First-principles data

At the ωB97M(2)//PBE0-D3(BJ) level, the gas-phase reaction Rh(OAc)3 + NH3 → Rh(NH2)(OAc)2 + AcOH (remark: not checked against measurements) shows a reaction enthalpy at 298 K of 105.2 kJ/mol. At the r²SCAN-D4//PBE0-D3(BJ) level, the gas-phase reaction Ti(OMe)4 → TiH(OMe)3 + HCHO (remark: not checked against measurements) shows a reaction enthalpy at 298 K of 247.1 kJ/mol. According to PBE0-D3(BJ)//ωB97X-D3(BJ), the gas-phase reaction Al(CH3CH(CH3)O)(CH3)2 + Si(OH)(OSiH3)3 → Al(CH3CH(CH3)O)(CH3)(OH) + Si(CH3)(OSiH3)3 (second reactant: a molecular model of a lone silanol; surface modeled: silica) (remark: not checked against measurements) has a reaction enthalpy at 298 K of -35.1 kJ/mol. According to ωB97M-V//PBE0-D3(BJ), the gas-phase reaction TaCl4(NEtMe) → TaCl4(NHMe) + C2H4 (remark: not checked against measurements) has a reaction enthalpy at 298 K of 84.1 kJ/mol, a Gibbs energy of reaction at 298 K and 1 bar of 34 kJ/mol, a Gibbs energy of reaction at 500 K and 1 bar of -1 kJ/mol and a Gibbs energy of reaction at 700 K and 1 bar of -35 kJ/mol. According to r²SCAN-D4//PBE0-D3(BJ), the gas-phase reaction TiI4 + H2 → TiHI3 + HI (remark: not checked against measurements) has a reaction enthalpy at 298 K of 176.4 kJ/mol. At the r²SCAN-D4//PBE0-D3(BJ) level, the gas-phase reaction Al(iPr-amd)I2 → AlHI2 + CH3CH(CH3)NC(CH3)NC(CH3)CH3 (iPr-amd: N,N'-diisopropylacetamidinate) (remark: not checked against measurements) shows a reaction enthalpy at 298 K of 312.4 kJ/mol. According to CCSD(T)//PBE0-D3(BJ), the gas-phase reaction VBr4 + H2O → VBr3(OH) + HBr (remark: not checked against measurements) has a reaction enthalpy at 298 K of 15.7 kJ/mol. At the r²SCAN-D4//ωB97X-D3(BJ) level, the gas-phase reaction MoO2Br2 + SiH3OH → MoO(OSiH3)(OH)Br2 (second reactant: a molecular model of a lone silanol, in its smallest model; surface modeled: silica) (remark: not checked against measurements) shows a reaction enthalpy at 298 K of -26.1 kJ/mol. According to ωB97M-V//ωB97X-D3(BJ), the gas-phase oxidative addition of SiH2Cl2 to Ru(CH2CHCHCH2)(CO)2 to form RuH(CH2CHCHCH2)(SiHCl2)(CO)2 (remark: this method missed its lab check on transition metals' reaction enthalpies; a species has a lower, rearranged form; the path may end in a higher isomer of the product) has a reaction enthalpy at 298 K of -127.2 kJ/mol, a Gibbs energy of reaction at 100 °C and 1 bar of -57.2 kJ/mol, a Gibbs energy of reaction at 200 °C and 1 bar of -37.9 kJ/mol, a Gibbs energy of reaction at 300 °C and 1 bar of -18.7 kJ/mol and a Gibbs energy of reaction at 400 °C and 1 bar of 0.3 kJ/mol. According to ωB97M-V//ωB97X-D3(BJ), the gas-phase ligand exchange Si(CH3)3(N(CH3)2) + Zn(C2H5)2 → Si(CH2CH3)(CH3)3 + Zn(N(CH3)2)(C2H5) (remark: not checked against measurements) has a reaction enthalpy at 298 K of 19.8 kJ/mol, a Gibbs energy of reaction at 100 °C and 1 bar of 17.5 kJ/mol, a Gibbs energy of reaction at 200 °C and 1 bar of 16.9 kJ/mol, a Gibbs energy of reaction at 300 °C and 1 bar of 16.4 kJ/mol and a Gibbs energy of reaction at 400 °C and 1 bar of 15.9 kJ/mol. According to ωB97M-V//ωB97X-D3(BJ), the gas-phase ligand exchange Ru(C2H5)Cp(CO)2 + SiH2Cl2 → RuHCp(CO)2 + SiHCl2CH2CH3 (remark: not checked against measurements) has a reaction enthalpy at 298 K of -85.6 kJ/mol, a Gibbs energy of reaction at 100 °C and 1 bar of -88.4 kJ/mol, a Gibbs energy of reaction at 200 °C and 1 bar of -89.2 kJ/mol, a Gibbs energy of reaction at 300 °C and 1 bar of -89.9 kJ/mol and a Gibbs energy of reaction at 400 °C and 1 bar of -90.7 kJ/mol. According to ωB97M-V//PBE0-D3(BJ), the gas-phase reaction Hf(tBu)(NMe2)3 → HfH(NMe2)3 + Me2C=CH2 (remark: not checked against measurements) has a reaction enthalpy at 298 K of 86.6 kJ/mol, a Gibbs energy of reaction at 298 K and 1 bar of 33 kJ/mol, a Gibbs energy of reaction at 500 K and 1 bar of -5 kJ/mol and a Gibbs energy of reaction at 700 K and 1 bar of -43 kJ/mol. According to ωB97M-V//ωB97X-D3(BJ), the gas-phase reaction HfCp2Cl2 + HOSiH2OSiH2OH → Hf(OSiH2OSiH2OH)CpCl2 + CpH (second reactant: a molecular model of a pair of neighbouring silanols; surface modeled: silica) (remark: not checked against measurements) has a reaction enthalpy at 298 K of -31.4 kJ/mol, a Gibbs energy of reaction at 100 °C and 1 bar of -29.4 kJ/mol, a Gibbs energy of reaction at 200 °C and 1 bar of -27.8 kJ/mol, a Gibbs energy of reaction at 300 °C and 1 bar of -25.9 kJ/mol and a Gibbs energy of reaction at 400 °C and 1 bar of -23.9 kJ/mol. According to r²SCAN-D4//PBE0-D3(BJ), the gas-phase reaction SiH3I → SiHI + H2 (remark: not checked against measurements) has a reaction enthalpy at 298 K of 198.1 kJ/mol. According to CCSD(T)//PBE0-D3(BJ), the gas-phase reaction Al(Me-amd)(C2H5)2 → Al(Me-amd)(C2H5) + C2H5 (Me-amd: N,N'-dimethylacetamidinate) (remark: not checked against measurements) has a reaction enthalpy at 298 K of 332.5 kJ/mol. At the ωB97M(2)//PBE0-D3(BJ) level, the gas-phase reaction Rh(CH2CHCH2)(CO)2 → Rh(CH2CHCH2)(CO) + CO (remark: not checked against measurements) shows a reaction enthalpy at 298 K of 194.1 kJ/mol. According to ωB97M-V//PBE0-D3(BJ), the gas-phase reaction CoCp2 + NH3 → CoCp(NH2) + CpH (remark: not checked against measurements; unsure, as CCSD(T) disagrees; a ground state's spin is unsure) has a reaction enthalpy at 298 K of 120.1 kJ/mol, a Gibbs energy of reaction at 298 K and 1 bar of 103 kJ/mol, a Gibbs energy of reaction at 500 K and 1 bar of 91 kJ/mol and a Gibbs energy of reaction at 700 K and 1 bar of 78 kJ/mol. At the CCSD(T)//ωB97X-D3(BJ) level, the gas-phase formation of AlCl2I and SiH2ClI from AlCl3 and SiH2I2 via ligand exchange (remark: not checked against measurements) shows a reaction enthalpy at 298 K of -0.7 kJ/mol. At the PBE0-D3(BJ) level, the gas-phase reaction Ir(MeCp)(cod) → Ir(MeCp) + cod (cod: 1,5-cyclooctadiene) (remark: not checked against measurements) shows a reaction enthalpy at 298 K of 502.6 kJ/mol and a reaction entropy at 298 K and 1 bar of 230 J/(mol K). According to ωB97M-V//PBE0-D3(BJ) in PySCF, the gas-phase reaction RuH2(CO)4 + NH3 → RuH(NH2)(CO)4 + H2 (remark: not checked against measurements) has a reaction enthalpy at 298 K of 100.7 kJ/mol. At the PBE0-D3(BJ) level, the gas-phase reaction P(NEt2)3 + H2O → P(NEt2)2(OH) + HNEt2 (remark: not checked against measurements) shows a reaction enthalpy at 298 K of -22.0 kJ/mol and a reaction entropy at 298 K and 1 bar of 48 J/(mol K). According to CCSD(T)//PBE0-D3(BJ), the gas-phase reaction MgMe2 + H2O → MgMe(OH) + CH4 (remark: not checked against measurements) has a reaction enthalpy at 298 K of -140.6 kJ/mol. According to PBE0-D3(BJ), the gas-phase reaction SiEt(OMe)3 → SiH(OMe)3 + C2H4 (remark: not checked against measurements) has a reaction enthalpy at 298 K of 150.3 kJ/mol and a reaction entropy at 298 K and 1 bar of 158 J/(mol K). At the CCSD(T)//PBE0-D3(BJ) level, the gas-phase reaction Al(CH3CH(CH2)CH3)2(CH2CHCH2) → AlH(CH3CH(CH2)CH3)(CH2CHCH2) + CH3C(CH2)CH3 (remark: the same calculation in ωB97M-V missed its lab check) shows a reaction enthalpy at 298 K of 99.1 kJ/mol.